First-principles data

Crystal & Space group & Case & Method & Remark & Formation energy [eV] \\
\hline
trigonal Ga$_4$Al$_2$P$_3$Sb$_3$ & P3m1, No. 156 & neutral aluminum vacancy defect (next to 3 P and 1 Sb), vs. pure elements, 36 atoms/cell & TM & doubtful: it includes the strain energy of another functional's geometry & 2.76 \\